Crystal; Symmetry; System; Functional; Remark; Defect formation energy [eV]
Mo2NbS8W; Pmm2, orthorhombic; neutral vacancy on the sulfur sublattice (next to 2 Mo and 1 Nb), 24-atom supercell, referenced to the pure elements; PET-MAD-S 1.6 (machine-learned potential); doubtful: it includes the strain energy of another functional's geometry; 2.97
Ge7Sn; Pmn21, orthorhombic; neutral vacancy on the germanium sublattice (site 1 of 7), Ge-rich limit, 32-atom supercell; DFT (r2SCAN); doubtful; 1.88
Ge5Si3; P3m1, trigonal; neutral vacancy on the germanium sublattice (site 2 of 5), Si-rich limit, 32-atom supercell; MACE-MPA-0 (machine-learned potential); -; 2.52
Cu7Pd; Pmmm, orthorhombic; neutral antisite copper on the palladium sublattice, Pd-rich limit, 32-atom supercell; DFT (LDA); -; 0.20